Q: What does mBEEF give for Y$_2$MnPt$_4$As$_3$ [P-4m2]?
A: The density of electronic states g(E) within roughly 0.2 eV on either side of the Fermi level is 0.524 states/eV per atom, the near-E$_F$ spin polarization is 15.22 % and the largest single-site spin moment (m$_{max}$) is 4.058 μ_B.

Task: estimate the GGA-PBEsol result for Co$_2$NiCu$_3$Sn$_2$ [Pm] (+0.5% [001] uniaxial strain).
Answer: density of electronic states g(E) within roughly 0.2 eV on either side of the Fermi level 0.758 states/eV per atom, near-E$_F$ spin polarization -37.60 %, largest single-site spin moment (m$_{max}$) 1.023 μ_B, ΔE vs. the undeformed cell 0.131 meV atom⁻¹ and stress along the uniaxial loading direction (positive for tension) 0.708 GPa